Formula & System & Method & Shortest bond from adsorbate I to surface Rh [Å] \\
\hline
I adatom on the Si-terminated (011) facet of RhSi in the MnP structure type, with lattice parameters b < a < c and 20.2 Rh atoms per nm² preadsorbed & 1.58 nm² cell & rev-vdW-DF2 & 2.67 \\